Formula & Case & Method & Remark & Result \\
\hline
OH-functionalized amorphous SiO$_{2}$ at 4.1 OH/nm² & etch step (*O)3Si(OH) + H2O(g) + H2O(g) → (*O)2Si(OH)2 + *OH + H2O(g) (H2O breaking the Si-O back bond, with a second H2O as the proton's relay), reacting Si initially has O nearest neighbors at 1.60, 1.63, 1.64 and 1.64 Å and loses its bond to the one at 1.64 Å, 1.45 nm² cell & transition-state theory on r²SCAN+rVV10 & this method missed its lab check on barriers; a higher saddle may lie on the way; one patch of a glass that a learned potential made; one site of one small amorphous model; the surface is metastable, as it has a lower form & base-10 logarithm of the first-order rate constant in s⁻¹ for reaction of the adsorbed reactant at 25 °C -11.8; base-10 logarithm of the first-order rate constant in s⁻¹ for reaction of the adsorbed reactant at 250 °C -2.0; base-10 logarithm of the first-order rate constant in s⁻¹ for reaction of the adsorbed reactant at 600 °C 3.2 \\
(2×1)-reconstructed Si$_{0.5}$Ge$_{0.5}$(100) surface with each dimer atom capped by a single hydrogen atom & reaction Si-H* + WF6 → Si-WF5* + HF (ligand exchange on a hydrogen-ended surface), in-plane supercell area 1.22 nm² & transition-state theory on HSE06-D3(BJ)//r²SCAN+rVV10 & not checked against measurements; a higher saddle may lie on the way; one random arrangement of the alloy & log₁₀ of the first-order rate constant for reaction from the adsorbed state, in s⁻¹, at 300 °C -3.2; log₁₀ of the first-order rate constant for reaction from the adsorbed state, in s⁻¹, at 400 °C -0.9 \\
amorphous HfF$_{4}$ & ligand transfer F* + AlCl(CH3)2 → Cl* + AlF(CH3)2, which hands Cl to a top Hf atom (originally bonded to 6 F), 1.39 nm² slab cell & transition-state theory on HSE06-D3(BJ)//r²SCAN+rVV10 & r2SCAN+rVV10 missed its lab check on barriers; a barrierless path may exist; a ligand has nearly transferred in the adsorbed state; a lower path may exist; much of the barrier may be the way back from a partly reacted state; one site of one small amorphous model; the products lie above the transition state & log10 of the first-order rate constant in s⁻¹ for reaction of the adsorbed reactant at 150 °C 1.9; log10 of the first-order rate constant in s⁻¹ for reaction of the adsorbed reactant at 250 °C 4.1; log10 of the first-order rate constant in s⁻¹ for reaction of the adsorbed reactant at 350 °C 5.7 \\
otherwise clean mixed-dimer InP(001)-(2×4) surface & reaction C2H5* + H* → C2H6(g) (recombinative desorption) at the two atoms of one dimer (In-C2H5 and P-H), in-plane supercell area 2.77 nm² & transition-state theory on HSE06-D3(BJ)//r²SCAN+rVV10 & r2SCAN+rVV10 missed its lab check on barriers; a higher saddle may lie on the way; the surface rearranged as it relaxed & log10(k/s⁻¹) at 400 °C 1.4; log10(k/s⁻¹) at 550 °C 3.5; log10(k/s⁻¹) at 700 °C 4.9 \\
Si(100)-(2×1) with one OH and one H per dimer, all OH on the same side of the dimer row & reaction O-H* + O-HfCl3* → (O)2HfCl2* + HCl (later ligand exchange; following O-H* + HfCl4 → O-HfCl3* + HCl; the grafted Hf is bonded to one O and one OH of the surface), in-plane supercell area 1.18 nm² & transition-state theory on HSE06-D3(BJ)//r²SCAN+rVV10 & r2SCAN+rVV10 missed its lab check on barriers; the products lie above the transition state & log10(k/s⁻¹) at 100 °C 4.8; log10(k/s⁻¹) at 200 °C 6.4; log10(k/s⁻¹) at 300 °C 7.4; log10(k/s⁻¹) at 400 °C 8.2 \\
AlN(10$\bar{1}$0) surface with every top-layer Al capped by one NH$_{2}$ and every top-layer N capped by one H & reaction N-AlEt2* + H → N-AlEt* + C2H6 (ligand's removal by a hydrogen atom; following N-H* + AlEt3 → N-AlEt2* + C2H6; the grafted Al is bonded to one N and one NH2 of the surface), in-plane supercell area 0.93 nm² & transition-state theory on r²SCAN+rVV10 & not checked against measurements & log₁₀ of the first-order rate constant for reaction from the adsorbed state, in s⁻¹, at 300 °C 6.3 \\
otherwise H-terminated Si(001)-(2×1) & reaction Si2H6(g) → SiH3* + SiH3* (dissociative adsorption; SiH3 goes to the Si atom and SiH3 to the C atom) at the two atoms of one dimer (bare Si and bare C), in-plane supercell area 2.36 nm² & transition-state theory on HSE06-D3(BJ)//r²SCAN+rVV10 & r2SCAN+rVV10 missed its lab check on barriers & log₁₀ of the first-order rate constant for reaction from the adsorbed state, in s⁻¹, at 800 °C 10.0; log₁₀ of the first-order rate constant for reaction from the adsorbed state, in s⁻¹, at 1000 °C 10.3 \\
β-Si$_{3}$N$_{4}$(0001) with mixed NH$_{2}$ (6.0 per nm²) and NH (6.0 per nm²) termination & reaction N-Hf(NH2)2(NMe2)* + NH3 → N-Hf(NH2)3* + HNMe2 (co-reactant's ligand exchange; following N-H* + Hf(NMe2)4 → N-Hf(NMe2)3* + HNMe2 and then N-Hf(NMe2)3* + NH3 → N-Hf(NH2)(NMe2)2* + HNMe2 and then N-Hf(NH2)(NMe2)2* + NH3 → N-Hf(NH2)2(NMe2)* + HNMe2; the grafted Hf is bonded to one N, one NH and one NH2 of the surface), in-plane supercell area 1.50 nm² & transition-state theory on rev-vdW-DF2//r²SCAN+rVV10 & r2SCAN+rVV10 missed its lab check on barriers; the products lie above the transition state & log₁₀ of the first-order rate constant for reaction from the adsorbed state, in s⁻¹, at 300 °C 6.9; log₁₀ of the first-order rate constant for reaction from the adsorbed state, in s⁻¹, at 400 °C 7.8 \\
otherwise clean germanium(001)-2×1, strained by −1.5% in-plane & reaction H* + H* → H2(g) (recombinative desorption) at the two atoms of one dimer (Ge-H and Ge-H), in-plane supercell area 2.48 nm² & transition-state theory on RPBE//r²SCAN+rVV10 & r2SCAN+rVV10 missed its lab check on barriers; a higher saddle may lie on the way; other bonds change too; the surface rearranged as it relaxed & log10(k/s⁻¹) at 300 °C -1.0; log10(k/s⁻¹) at 400 °C 1.2; log10(k/s⁻¹) at 500 °C 2.8 \\
otherwise clean Si0.75Ge0.25(001)-2×1, strained to the lattice of Si (−1.0%) & reaction H* + H* → H2(g) (recombinative desorption) at the two atoms of one dimer (Ge-H and Ge-H), 2.36 nm² cell & transition-state theory on rev-vdW-DF2//r²SCAN+rVV10 & r2SCAN+rVV10 missed its lab check on barriers; a higher saddle may lie on the way; one random arrangement of the alloy; other bonds change too; the surface rearranged as it relaxed & log10(k/s⁻¹) at 400 °C 1.1; log10(k/s⁻¹) at 600 °C 4.0; log10(k/s⁻¹) at 800 °C 5.8; log10(k/s⁻¹) at 1000 °C 7.0 \\
(100)-oriented β-ZrF$_{4}$ surface & ligand transfer F* + Al(CH3)3 → CH3* + AlF(CH3)2, which hands CH3 to a top Zr atom (originally bonded to 6 F), 1.54 nm² slab cell & transition-state theory on r²SCAN+rVV10 & this method missed its lab check on barriers; a higher saddle may lie on the way; a lower path may exist; the products lie above the transition state & log10 of the first-order rate constant in s⁻¹ for reaction of the adsorbed reactant at 150 °C 11.2; log10 of the first-order rate constant in s⁻¹ for reaction of the adsorbed reactant at 250 °C 11.6; log10 of the first-order rate constant in s⁻¹ for reaction of the adsorbed reactant at 350 °C 11.9 \\
OH-terminated α-Al$_{2}$O$_{3}$(0001) with a bridging-OH coverage of 15.3 per nm² & reaction O-H* + SiH2Cl2 → O-SiH2Cl* + HCl (first ligand exchange), in-plane supercell area 1.37 nm² & transition-state theory on rev-vdW-DF2//r²SCAN+rVV10 & r2SCAN+rVV10 missed its lab check on barriers; the products lie above the transition state & log₁₀ of the first-order rate constant for reaction from the adsorbed state, in s⁻¹, at 300 °C 10.5; log₁₀ of the first-order rate constant for reaction from the adsorbed state, in s⁻¹, at 400 °C 10.7 \\
Pt(111) with 5.6 Cl per nm² on its terrace & etch step *PtCl3 + *Cl → PtCl4(g) (the Pt is an adatom, and takes Cl from the terrace), 1.07 nm² cell & transition-state theory on RPBE//r²SCAN+rVV10 & not checked against measurements; a higher saddle may lie on the way; its electronic state is in doubt; the products lie above the transition state & log10(k/s⁻¹) for barrier crossing at 25 °C 1.5; log10(k/s⁻¹) for barrier crossing at 250 °C 6.3; log10(k/s⁻¹) for barrier crossing at 600 °C 8.8 \\